Ba2ZrSnO6 (P4/mmm), +1.5% uniaxial strain along [001]; PBEsol; frequency of the lowest Γ-point optical mode (negative values denote imaginary frequencies): 81.99 cm^-1; mean electronic dielectric constant ε∞: 4.791; mean long-wavelength refractive index: 2.189; Δn (ne − no): 0.007
GeSnPCl (R3m, #160); PBEsol; bulk modulus B0: 48 GPa